Relaxed structures from a DFT study of these cases:
- an N vacancy with added H near the interface of Al2O3 on GaN(0001)
- an N vacancy near the interface of Al2O3 on GaN(0001)

They can include metastable forms and reference structures, such as a clean host or a free molecule. Learned potentials proposed many of the starting structures, and made any amorphous part.

A periodic cell (Al52Ga75H5N74O79, charge +4), relaxed in r2SCAN:
285
Lattice="11.4785 0 0 -0.4415 11.47 0 -0.3313 -0.3754 23.6772" pbc="T T T"
N 0.782 10.101 0.008
N 8.747 2.447 0.112
N 2.553 3.988 0.062
N 10.992 4.758 0.127
N 9.983 7.824 0.077
N 6.951 8.531 0.125
N 6.541 0.182 0.201
N 0.32 1.694 0.177
N 4.671 6.278 0.212
N 1.647 7.058 0.248
N 3.894 9.377 0.183
N 9.161 10.867 0.234
Ga 5.092 1.426 0.691
Ga 2.143 2.189 0.709
Ga 2.52 10.632 0.749
Ga 10.499 3.002 0.818
Ga 7.243 3.351 0.83
Ga 4.297 4.451 0.787
Ga 1.301 5.219 0.819
Ga 3.378 7.625 0.847
Ga 0.317 8.393 0.764
Ga 5.629 9.879 0.835
Ga 10.964 11.344 0.785
Ga 8.321 0.656 0.853
Ga 10.028 6.145 0.93
Ga 8.7 9.075 0.854
Ga 6.192 7.045 0.977
N 5.175 1.438 2.656
N 2.101 2.199 2.667
N 10.494 2.968 2.735
N 7.386 3.721 2.675
N 4.296 4.484 2.723
N 1.221 5.259 2.743
N 9.619 6.026 2.745
N 0.314 8.325 2.706
N 2.526 10.618 2.698
N 10.94 11.374 2.717
N 8.277 0.688 2.759
N 6.499 6.795 2.783
N 3.414 7.569 2.764
N 8.714 9.086 2.768
N 5.641 9.852 2.751
Ga 6.497 0.186 3.39
Ga 3.41 0.928 3.363
Ga 0.355 1.68 3.38
Ga 8.745 2.456 3.415
Ga 5.593 3.203 3.385
Ga 2.531 3.961 3.392
Ga 10.958 4.722 3.435
Ga 7.837 5.502 3.363
Ga 4.695 6.257 3.426
Ga 1.639 7.052 3.404
Ga 10.049 7.845 3.436
Ga 3.851 9.364 3.399
Ga 0.778 10.107 3.395
Ga 9.179 10.883 3.407
Ga 6.964 8.614 3.454
N 6.505 0.178 5.314
N 3.411 0.932 5.301
N 0.334 1.685 5.316
N 8.724 2.463 5.332
N 5.629 3.219 5.304
N 2.525 3.978 5.327
N 10.928 4.745 5.349
N 7.836 5.512 5.285
N 4.736 6.284 5.335
N 1.641 7.042 5.332
N 10.045 7.808 5.347
N 3.855 9.354 5.325
N 0.766 10.095 5.325
N 9.168 10.876 5.334
N 6.955 8.591 5.358
Ga 11.378 -0.095 6
Ga 8.272 0.67 5.986
Ga 5.17 1.435 5.972
Ga 2.09 2.192 5.996
Ga 10.499 2.952 6
Ga 7.393 3.733 5.972
Ga 4.295 4.489 5.963
Ga 1.215 5.261 6.008
Ga 9.595 6.02 5.984
Ga 6.515 6.794 5.965
Ga 3.405 7.571 5.976
Ga 0.335 8.321 6.009
Ga 8.732 9.098 6.006
Ga 5.613 9.872 5.988
Ga 2.523 10.623 5.985
N -0.092 -0.107 7.939
N 8.274 0.665 7.92
N 5.161 1.443 7.9
N 2.082 2.192 7.941
N 10.5 2.946 7.937
N 7.393 3.734 7.901
N 4.3 4.503 7.885
N 9.587 6.016 7.914
N 6.523 6.813 7.889
N 3.404 7.569 7.905
N 0.334 8.306 7.943
N 8.746 9.093 7.931
N 5.613 9.883 7.916
N 2.511 10.618 7.918
N 1.201 5.256 7.957
Ga 5.616 3.222 8.525
Ga 4.749 6.3 8.496
Ga 6.958 8.616 8.528
Ga 6.495 0.202 8.582
Ga 3.41 0.915 8.584
Ga 0.326 1.656 8.623
Ga 8.721 2.447 8.55
Ga 2.552 3.976 8.551
Ga 10.891 4.742 8.58
Ga 7.818 5.524 8.557
Ga 1.659 7.048 8.594
Ga 10.05 7.789 8.583
Ga 3.843 9.359 8.552
Ga 0.771 10.079 8.626
Ga 9.18 10.883 8.593
N 4.759 6.321 10.41
N 6.467 0.26 10.527
N 3.388 0.901 10.53
N 8.724 2.452 10.479
N 5.61 3.238 10.451
N 2.582 3.973 10.505
N 10.86 4.738 10.546
N 7.783 5.529 10.505
N 10.051 7.761 10.523
N 6.969 8.669 10.452
N 3.836 9.37 10.482
N 9.201 10.898 10.531
N 0.317 1.625 10.604
N 1.681 7.014 10.571
N 0.778 10.014 10.583
Ga 7.379 3.715 11.043
Ga 1.202 5.204 11.024
Ga 2.101 2.189 11.126
Ga 10.459 2.923 11.133
Ga 4.361 4.558 11.061
Ga 6.486 6.87 11.065
Ga 3.471 7.587 11.09
Ga 8.758 9.12 11.073
Ga 5.61 9.928 11.071
Ga 8.264 0.674 11.195
Ga 5.106 1.515 11.187
Ga 9.516 6.024 11.206
Ga 0.322 8.228 11.245
Ga 2.517 10.592 11.218
Ga -0.525 11.267 11.312
H 8.313 0.64 12.73
O 6.542 7.405 12.83
O 7.324 3.342 12.866
O 4.817 4.801 12.891
O 1.052 4.978 12.864
O 3.872 7.527 12.894
O 9.059 9.007 12.908
O 5.304 10.034 12.881
O 4.67 1.983 12.989
O 1.849 2.355 12.962
O 8.985 6.171 13.044
O 10.42 2.976 13.085
O 0.208 7.834 13.141
O -0.256 10.71 13.124
O 2.533 10.792 13.097
Al 8.103 7.724 13.607
Al 5.634 3.334 13.73
Al 0.597 3.45 13.724
Al 5.266 8.427 13.787
Al 8.75 2.885 13.883
Al 4.059 6.074 13.888
Al 0.847 6.371 13.93
Al 10.571 9.203 14.038
Al 4.132 10.932 13.969
Al 3.016 2.299 14.314
Al 1.137 11.058 14.344
Al 9.357 5.741 14.721
O 2.452 6.178 14.728
O 8.703 1.339 14.787
O 6.951 8.644 14.84
O 4.148 3.586 14.931
O -0.324 5.398 14.928
O 5.595 0.494 14.996
O 9.615 7.629 15.016
O 4.264 9.446 14.986
O 9.002 4.069 15.144
O 5.079 6.843 15.088
O 3.146 0.679 15.165
O 6.706 3.002 15.208
O 0.487 0.726 15.259
O 1.456 3.092 15.267
O 0.669 9.518 15.264
O 9.448 10.246 15.263
Al 10.204 0.51 15.402
Al 7.059 1.215 15.591
O 7.633 6.012 15.699
Al 7.906 9.712 15.904
Al 6.5 7.34 16.102
Al 7.506 4.273 16.241
Al 2.521 6.538 16.447
Al 4.544 0.86 16.474
Al 0.694 2.07 16.587
Al 4.276 3.962 16.626
O 7.242 11.139 16.574
Al -0.148 5.293 16.707
Al 4.12 9.208 16.671
O 10.382 1.586 16.811
O 0.808 6.772 16.811
Al 9.539 7.729 16.788
O 2.707 8.219 16.894
Al 0.942 8.822 16.881
O 7.95 8.365 17.092
O 6.157 1.497 17.217
O 3.812 2.377 17.246
O 5.877 4.551 17.216
O 9.833 6.088 17.333
O 3.19 5.203 17.397
O 5.379 8.094 17.365
O 0.149 3.741 17.495
O 4.038 10.793 17.486
O 10.7 8.78 17.558
O 8.561 3.927 17.751
Al 9.508 2.494 17.998
Al 7.12 0.385 18.077
O 1.526 1.477 18.164
O 1.537 9.813 18.438
O 8.473 1.219 18.745
Al 9.094 5.426 18.829
Al 3.201 2.286 18.88
Al 5.795 4.638 18.961
Al 5.078 7.681 19.047
Al 1.55 -0.041 19.153
Al 10.3 9.359 19.183
Al 0.339 3.461 19.342
Al 2.933 5.321 19.349
O 5.943 10.798 19.296
O -0.62 11.071 19.282
O 2.164 3.682 19.411
O 4.65 6.009 19.386
O 8.699 10.157 19.393
Al 4.12 10.674 19.357
O 10.526 2.252 19.465
O 1.7 6.644 19.452
O 3.788 8.839 19.467
Al 9.86 0.536 19.638
O 3.4 0.607 19.598
O 10.742 4.955 19.591
O 7.418 5.152 19.594
Al 1.976 8.465 19.626
O 4.829 3.312 19.668
O 9.546 7.153 19.835
Al 7.139 9.634 19.829
Al -0.095 6.647 19.95
O 6.531 8.018 19.959
O 0.157 8.5 20.079
O 1.589 -0.283 21.114
Al 7.442 4.533 21.222
O 6.935 2.68 21.288
O 0.558 3.51 21.334
O 3.047 5.139 21.315
O 4.013 10.662 21.349
O 9.291 0.636 21.393
Al 5.174 3.032 21.514
O 2.051 8.656 21.466
Al 3.159 0.462 21.649
O 3.461 2.287 21.576
O 9.057 3.897 21.643
O 7.273 9.661 21.624
O -0.432 6.299 21.714
Al 9.665 7.458 21.73
O 10.052 9.28 21.674
Al 0.493 9.596 21.74
Al 2.251 3.621 21.83
O 5.776 4.826 21.754
O 4.79 7.65 21.755
Al 6.553 8.027 21.846
Al 8.483 2.155 21.919
Al 10.722 4.535 21.89
O 7.885 6.618 21.923
Al 4.426 5.931 22.026
Al 3.654 9.039 21.997
Al 8.78 10.448 22.087
H -0.013 1.321 22.832
H 6.212 -0.265 22.858
H 7.949 6.571 22.892
H 1.306 6.684 22.905
N 3.062 0.506 23.637
N 5.254 2.835 23.643

A periodic cell (Al52Ga75H5N74O79, charge +4), relaxed in r2SCAN:
285
Lattice="11.4785 0 0 -0.4415 11.47 0 -0.3313 -0.3754 23.6772" pbc="T T T"
N 2.544 3.996 0.042
N 0.792 10.113 0.022
N 8.75 2.468 0.113
N 10.949 4.777 0.104
N 6.537 0.227 0.209
N 0.318 1.706 0.181
N 4.688 6.296 0.188
N 1.648 7.073 0.242
N 6.958 8.588 0.171
N 3.899 9.397 0.179
N 10.047 7.873 0.29
N 9.16 10.886 0.262
Ga 5.101 1.469 0.669
Ga 2.135 2.202 0.712
Ga 10.488 3.008 0.814
Ga 4.271 4.492 0.795
Ga 1.279 5.231 0.791
Ga 3.391 7.641 0.837
Ga 5.63 9.918 0.838
Ga 2.529 10.65 0.755
Ga 10.966 11.355 0.8
Ga 8.322 0.682 0.865
Ga 7.271 3.359 0.863
Ga 0.368 8.429 0.851
Ga 8.688 9.111 0.922
Ga 10.001 6.141 0.975
Ga 6.215 7.077 0.969
N 5.178 1.474 2.637
N 2.102 2.218 2.666
N 10.496 2.985 2.736
N 7.389 3.74 2.698
N 4.29 4.508 2.724
N 1.215 5.276 2.723
N 2.533 10.64 2.704
N 10.945 11.387 2.732
N 8.281 0.711 2.773
N 9.617 6.035 2.786
N 6.503 6.814 2.781
N 3.422 7.585 2.756
N 0.341 8.347 2.768
N 8.714 9.111 2.822
N 5.64 9.88 2.758
Ga 6.497 0.212 3.392
Ga 3.417 0.951 3.359
Ga 0.356 1.697 3.385
Ga 8.751 2.474 3.431
Ga 5.591 3.228 3.39
Ga 2.525 3.981 3.39
Ga 10.963 4.732 3.448
Ga 7.833 5.522 3.384
Ga 4.702 6.28 3.427
Ga 1.655 7.059 3.419
Ga 3.855 9.382 3.401
Ga 0.791 10.135 3.425
Ga 9.183 10.908 3.432
Ga 10.058 7.863 3.459
Ga 6.956 8.635 3.471
N 6.506 0.196 5.317
N 3.417 0.948 5.298
N 0.338 1.7 5.32
N 8.729 2.479 5.345
N 5.631 3.235 5.306
N 2.528 3.993 5.323
N 7.837 5.527 5.301
N 4.742 6.299 5.335
N 1.652 7.05 5.342
N 3.858 9.368 5.328
N 0.774 10.114 5.346
N 10.935 4.757 5.359
N 10.051 7.821 5.366
N 6.954 8.605 5.372
N 9.172 10.894 5.354
Ga 11.382 -0.078 6.015
Ga 8.273 0.686 5.997
Ga 5.173 1.452 5.977
Ga 2.094 2.206 5.994
Ga 10.505 2.965 6.011
Ga 7.395 3.747 5.981
Ga 4.298 4.505 5.963
Ga 1.22 5.272 6.019
Ga 9.6 6.032 5.994
Ga 6.518 6.808 5.978
Ga 3.414 7.585 5.982
Ga 0.343 8.334 6.017
Ga 8.736 9.111 6.016
Ga 5.616 9.889 5.995
Ga 2.533 10.64 5.992
N -0.088 -0.096 7.949
N 8.277 0.674 7.929
N 5.164 1.454 7.903
N 2.086 2.2 7.937
N 10.506 2.954 7.944
N 7.398 3.743 7.909
N 4.306 4.514 7.883
N 9.593 6.023 7.921
N 6.529 6.82 7.899
N 3.414 7.58 7.908
N 0.34 8.316 7.948
N 8.752 9.1 7.939
N 5.619 9.894 7.922
N 2.52 10.63 7.923
N 1.208 5.265 7.963
Ga 5.621 3.232 8.528
Ga 2.56 3.98 8.549
Ga 4.755 6.307 8.502
Ga 6.964 8.624 8.534
Ga 6.497 0.213 8.587
Ga 3.413 0.927 8.589
Ga 0.333 1.666 8.631
Ga 8.725 2.456 8.557
Ga 10.895 4.75 8.586
Ga 7.826 5.532 8.568
Ga 1.669 7.059 8.593
Ga 10.056 7.795 8.591
Ga 3.849 9.369 8.557
Ga 0.778 10.088 8.627
Ga 9.184 10.89 8.6
N 4.767 6.323 10.415
N 6.467 0.266 10.531
N 3.388 0.911 10.534
N 8.729 2.456 10.483
N 5.615 3.244 10.452
N 2.593 3.973 10.495
N 10.87 4.743 10.547
N 7.795 5.532 10.514
N 10.058 7.76 10.53
N 6.974 8.669 10.456
N 3.842 9.376 10.485
N 9.204 10.897 10.535
N 0.323 1.628 10.606
N 1.692 7.025 10.563
N 0.785 10.019 10.58
Ga 7.383 3.719 11.047
Ga 1.217 5.211 10.998
Ga 2.101 2.2 11.142
Ga 10.467 2.927 11.133
Ga 4.365 4.56 11.064
Ga 6.496 6.869 11.069
Ga 3.48 7.592 11.093
Ga 8.763 9.118 11.082
Ga 5.619 9.93 11.065
Ga 8.268 0.677 11.193
Ga 5.106 1.523 11.19
Ga 9.528 6.022 11.23
Ga 0.33 8.234 11.241
Ga 2.521 10.6 11.213
Ga -0.521 11.269 11.309
H 8.318 0.632 12.725
O 1.116 4.996 12.829
O 6.56 7.379 12.838
O 7.315 3.336 12.866
O 4.815 4.793 12.898
O 3.885 7.521 12.896
O 9.064 8.98 12.909
O 5.326 10.015 12.876
O 4.657 1.991 12.988
O 1.832 2.385 12.973
O 10.419 2.99 13.074
O 9.012 6.135 13.073
O 0.23 7.835 13.134
O -0.25 10.695 13.11
O 2.543 10.801 13.093
Al 8.127 7.684 13.621
Al 5.625 3.329 13.731
Al 0.577 3.517 13.733
Al 5.292 8.409 13.787
Al 8.751 2.879 13.863
Al 4.069 6.069 13.891
Al 0.883 6.373 13.9
Al 4.146 10.897 13.947
Al 10.575 9.189 14.036
Al 2.997 2.312 14.321
Al 1.134 11.067 14.331
O 2.469 6.158 14.732
O 8.674 1.321 14.751
O -0.267 5.309 14.842
Al 9.387 5.722 14.779
O 6.958 8.626 14.84
O 5.576 0.477 14.977
O 4.14 3.582 14.956
O 9.649 7.617 15.009
O 4.275 9.428 14.975
O 9.004 4.036 15.143
O 5.076 6.837 15.101
O 0.446 0.73 15.214
O 3.11 0.699 15.179
O 6.685 2.984 15.206
O 0.7 9.528 15.245
O 9.445 10.235 15.243
O 1.428 3.105 15.279
Al 10.167 0.498 15.369
Al 7.046 1.191 15.572
O 7.606 5.981 15.662
Al 7.923 9.68 15.91
Al 6.513 7.324 16.104
Al 7.499 4.249 16.213
Al 4.532 0.835 16.452
Al 0.628 2.037 16.534
Al 2.546 6.513 16.451
Al -0.068 5.208 16.618
O 7.238 11.112 16.567
Al 4.301 3.942 16.654
Al 4.129 9.181 16.657
O 10.329 1.588 16.775
O 0.831 6.703 16.801
Al 9.59 7.681 16.8
O 2.714 8.196 16.874
Al 0.968 8.83 16.86
O 9.838 5.945 17.055
O 7.982 8.311 17.066
O 6.144 1.471 17.193
O 5.892 4.55 17.224
O 3.811 2.358 17.264
O 3.218 5.189 17.435
O 5.388 8.081 17.374
O 0.164 3.703 17.507
O 10.741 8.8 17.48
O 4.003 10.77 17.463
O 8.522 3.892 17.751
Al 9.482 2.46 18.009
Al 7.104 0.369 18.07
O 1.446 1.338 18.058
O 1.548 9.745 18.449
Al 9.119 5.459 18.638
Al 2.929 2.132 18.719
O 8.468 1.181 18.753
Al 5.885 4.675 18.966
Al 1.474 -0.15 19.14
Al 5.096 7.694 19.066
Al 10.2 9.199 19.138
O 9.638 7.221 19.294
Al 4.061 10.651 19.331
O 5.881 10.806 19.277
O -0.675 10.962 19.253
Al 0.283 3.496 19.359
O 2.152 3.605 19.405
Al 2.952 5.278 19.353
O 8.654 10.12 19.432
O 10.545 2.212 19.45
O 7.473 5.301 19.538
O 4.69 6.013 19.454
O 1.662 6.583 19.487
O 3.766 8.804 19.483
Al 9.854 0.482 19.648
O 3.304 0.569 19.556
O 10.654 4.947 19.57
Al 1.951 8.406 19.653
O 5.006 3.404 19.754
Al -0.194 6.669 19.907
Al 7.076 9.698 19.897
O 6.518 8.072 19.993
O 0.126 8.494 20.122
O 1.529 -0.322 21.113
Al 7.705 5.207 21.246
Al 5.178 2.66 21.327
O 0.535 3.593 21.32
O 3.121 5.083 21.297
O 3.953 10.658 21.321
O 9.344 0.65 21.411
O 6.729 1.96 21.391
O 3.427 2.214 21.544
O 2.046 8.615 21.49
O 8.882 3.919 21.622
Al 3.09 0.414 21.651
O 10.837 6.315 21.656
Al 0.466 9.556 21.743
O 7.22 9.752 21.678
Al 2.257 3.6 21.809
O 4.836 7.665 21.787
O 10.01 9.244 21.754
Al 8.347 2.11 21.896
Al 10.618 4.525 21.868
O 6.044 4.943 21.939
O 8.01 6.829 21.867
Al 6.627 8.066 21.907
Al 4.45 5.959 21.995
Al 3.659 9.032 21.988
Al 9.643 7.522 22.123
Al 8.767 10.479 22.11
H 5.92 4.28 22.696
H -0.04 1.316 22.837
H 6.248 -0.191 22.864
H 1.31 6.742 22.9
N 3.063 0.528 23.638
N 5.285 2.962 23.62

A periodic cell (Al52Ga75H5N74O79, charge +4), relaxed in r2SCAN:
285
Lattice="11.4785 0 0 -0.4415 11.47 0 -0.3313 -0.3754 23.6772" pbc="T T T"
N 10.899 4.798 0.006
N 0.789 10.121 0.016
N 8.727 2.489 0.054
N 2.534 4.002 0.074
N 6.535 0.21 0.206
N 0.319 1.704 0.166
N 4.71 6.279 0.182
N 1.645 7.073 0.227
N 6.959 8.579 0.162
N 3.893 9.382 0.175
N 10.046 7.875 0.288
N 9.153 10.877 0.274
Ga 5.093 1.459 0.686
Ga 2.143 2.195 0.708
Ga 2.531 10.649 0.745
Ga 10.496 3.006 0.772
Ga 7.217 3.377 0.823
Ga 4.287 4.479 0.792
Ga 1.262 5.236 0.772
Ga 3.402 7.619 0.823
Ga 0.374 8.436 0.841
Ga 5.624 9.902 0.835
Ga 10.966 11.356 0.796
Ga 8.309 0.678 0.862
Ga 8.68 9.101 0.931
Ga 10.005 6.147 0.972
Ga 6.224 7.059 0.96
N 5.178 1.464 2.657
N 2.103 2.217 2.665
N 10.494 2.993 2.699
N 7.39 3.744 2.669
N 4.293 4.51 2.728
N 1.203 5.28 2.706
N 3.422 7.582 2.748
N 2.534 10.64 2.7
N 10.945 11.393 2.728
N 8.28 0.717 2.765
N 9.621 6.039 2.78
N 6.507 6.817 2.779
N 0.342 8.353 2.76
N 8.715 9.113 2.827
N 5.641 9.878 2.756
Ga 6.495 0.21 3.395
Ga 3.417 0.95 3.364
Ga 0.356 1.705 3.374
Ga 8.749 2.485 3.41
Ga 5.593 3.226 3.385
Ga 2.525 3.986 3.377
Ga 10.961 4.734 3.441
Ga 7.833 5.522 3.374
Ga 4.705 6.281 3.423
Ga 1.655 7.062 3.41
Ga 3.853 9.381 3.395
Ga 0.794 10.141 3.422
Ga 9.184 10.914 3.427
Ga 10.063 7.868 3.457
Ga 6.955 8.634 3.471
N 6.512 0.202 5.321
N 3.42 0.957 5.305
N 0.34 1.712 5.313
N 8.737 2.489 5.329
N 5.638 3.243 5.305
N 2.53 4.004 5.316
N 7.844 5.535 5.292
N 4.747 6.308 5.333
N 1.655 7.058 5.338
N 3.86 9.376 5.326
N 0.778 10.126 5.347
N 10.939 4.764 5.352
N 10.058 7.83 5.363
N 6.96 8.613 5.372
N 9.178 10.904 5.351
Ga 11.387 -0.064 6.014
Ga 8.28 0.696 5.99
Ga 5.178 1.461 5.978
Ga 2.097 2.219 5.991
Ga 10.509 2.975 6.009
Ga 7.403 3.757 5.973
Ga 4.301 4.515 5.957
Ga 1.225 5.281 6.017
Ga 9.607 6.042 5.99
Ga 6.524 6.814 5.973
Ga 3.418 7.593 5.979
Ga 0.348 8.344 6.017
Ga 8.742 9.121 6.014
Ga 5.619 9.894 5.993
Ga 2.538 10.65 5.997
N 8.285 0.687 7.924
N 5.173 1.469 7.911
N 2.092 2.22 7.937
N 10.517 2.972 7.947
N 7.412 3.759 7.901
N 4.31 4.528 7.881
N 9.606 6.04 7.916
N 6.539 6.832 7.894
N 3.421 7.595 7.908
N 0.347 8.334 7.95
N 8.763 9.115 7.938
N 5.626 9.902 7.921
N 2.53 10.649 7.932
N -0.079 -0.074 7.953
N 1.217 5.279 7.966
Ga 5.634 3.255 8.518
Ga 4.765 6.323 8.499
Ga 6.975 8.635 8.53
Ga 6.508 0.218 8.58
Ga 3.415 0.952 8.593
Ga 0.346 1.688 8.639
Ga 8.736 2.47 8.55
Ga 2.568 3.996 8.558
Ga 10.904 4.771 8.594
Ga 7.842 5.55 8.564
Ga 1.675 7.076 8.595
Ga 10.065 7.809 8.598
Ga 3.857 9.382 8.562
Ga 0.785 10.107 8.629
Ga 9.192 10.904 8.6
N 5.636 3.273 10.444
N 4.781 6.344 10.411
N 6.992 8.681 10.45
N 6.482 0.261 10.531
N 8.743 2.47 10.474
N 2.605 3.993 10.513
N 7.818 5.554 10.507
N 10.07 7.78 10.537
N 3.851 9.392 10.494
N 9.215 10.916 10.537
N 3.392 0.955 10.552
N 0.343 1.66 10.628
N 10.88 4.771 10.558
N 1.696 7.05 10.565
N 0.799 10.053 10.584
Ga 7.411 3.747 11.032
Ga 1.227 5.238 11.012
Ga 5.143 1.539 11.129
Ga 10.475 2.958 11.134
Ga 4.381 4.589 11.07
Ga 6.515 6.881 11.069
Ga 3.486 7.601 11.102
Ga 8.774 9.134 11.091
Ga 5.636 9.921 11.075
Ga 8.283 0.695 11.191
Ga 2.099 2.243 11.192
Ga 0.34 8.268 11.243
Ga 2.538 10.63 11.207
Ga -0.073 -0.17 11.312
Ga 9.535 6.048 11.271
H 8.306 0.671 12.726
O 1.183 5.022 12.845
O 6.592 7.383 12.829
O 4.757 2.054 12.94
O 7.364 3.394 12.857
O 4.81 4.823 12.908
O 3.854 7.49 12.904
O 9.076 9.008 12.917
O 5.351 9.933 12.891
O 1.883 2.434 13.108
O 10.441 3.008 13.055
O 9.011 6.162 13.101
O 0.251 7.922 13.144
O -0.238 10.775 13.115
O 2.595 10.896 13.086
Al 8.152 7.701 13.647
Al 5.711 3.421 13.713
Al 0.556 3.574 13.784
Al 5.311 8.316 13.808
Al 8.787 2.886 13.861
Al 3.992 6.056 13.94
Al 0.866 6.426 13.883
Al 10.577 9.24 14.043
Al 4.184 10.762 13.953
Al 3.343 2.164 14.079
Al 1.144 11.217 14.317
O -0.331 5.457 14.743
O 8.695 1.331 14.762
O 2.404 6.21 14.813
O 5.529 0.446 14.943
O 4.113 3.563 14.923
Al 9.361 5.76 14.865
O 6.967 8.599 14.867
O 4.228 9.334 14.99
O 5.098 6.817 15.056
O 9.606 7.662 15.08
O 3.074 0.766 15.18
O 0.435 0.853 15.206
O 6.687 2.948 15.179
O 9.04 4.014 15.152
O 0.767 9.703 15.243
O 9.48 10.237 15.237
Al 10.164 0.489 15.389
Al 7.036 1.138 15.543
O 0.855 3.41 15.541
O 7.553 5.918 15.642
Al 7.991 9.604 15.937
Al 6.513 7.284 16.112
Al 7.508 4.19 16.222
Al -0.092 4.793 16.434
Al 4.498 0.807 16.465
O 7.258 11.063 16.53
Al 4.294 3.906 16.63
Al 2.347 6.397 16.575
Al 0.54 1.984 16.668
Al 4.035 9.076 16.672
O 10.315 1.302 16.944
O 9.783 5.764 16.9
O 2.518 8.145 16.916
Al 1.014 9.19 16.886
Al 9.647 7.552 16.953
O 0.768 6.123 17.139
O 8.002 8.249 17.109
O 6.133 1.4 17.161
O 5.893 4.476 17.208
O 3.804 2.333 17.26
O 3.29 5.166 17.446
O 5.328 8.011 17.358
O 10.835 8.808 17.413
O 3.957 10.709 17.433
O -0.25 3.476 17.692
O 8.48 3.76 17.747
Al 7.136 0.333 18.038
Al 9.576 2.431 18.06
O 1.477 1.47 18.204
Al 9.143 5.313 18.539
O 1.583 9.897 18.488
O 8.446 1.158 18.794
Al 3.205 2.291 18.896
Al 5.824 4.61 18.946
O 9.721 7.109 18.986
Al 10.303 9.298 19.048
Al 5.082 7.653 19.062
Al 1.521 -0.009 19.233
O 5.911 10.732 19.219
Al 4.088 10.642 19.32
O -0.632 11.008 19.279
Al 0.289 3.351 19.431
O 2.112 3.669 19.391
Al 2.939 5.291 19.358
O 4.684 5.984 19.45
O 8.704 10.062 19.369
O 7.476 5.225 19.46
O 1.714 6.628 19.535
O 3.764 8.794 19.452
O 3.397 0.608 19.601
Al 1.954 8.441 19.631
Al 9.827 0.436 19.653
O 10.472 2.146 19.656
O 4.814 3.321 19.658
O 10.607 4.854 19.726
Al -0.153 6.659 19.748
Al 7.119 9.624 19.826
O 6.521 8.015 19.972
O 0.115 8.505 20.037
O 1.567 -0.26 21.14
Al 7.514 5.269 21.171
O 6.656 2.032 21.309
O 3.101 5.092 21.324
O 3.99 10.63 21.325
O 9.273 0.539 21.414
O 0.563 3.541 21.364
Al 5.207 2.96 21.468
O 2.026 8.662 21.465
Al 3.177 0.457 21.641
O 3.448 2.28 21.569
O 10.876 6.412 21.57
O 7.238 9.707 21.624
O 8.805 4.011 21.717
Al 10.705 4.628 21.687
O 5.913 4.806 21.702
Al 0.474 9.595 21.73
O 8 6.819 21.841
O 4.825 7.642 21.779
O 10.033 9.229 21.752
Al 8.233 1.907 21.852
Al 2.267 3.613 21.853
Al 6.602 8.059 21.894
Al 4.495 5.901 21.98
Al 3.651 9.016 21.982
Al 9.65 7.519 22.13
Al 8.76 10.403 22.133
H 8.823 3.992 22.698
H -0.015 1.315 22.821
H 6.208 -0.212 22.86
H 1.313 6.75 22.883
N 3.07 0.521 23.637
N 5.23 2.879 23.655
